When SnPb₂S₃ (space group P3̄m1) is calculated with HSE06, the computed band gap is 0.3 eV.
When Pb2AlTaO6 (space group Fm-3m) (at 4.5 GPa) is calculated with mBJ, the computed band gap is 3.8 eV.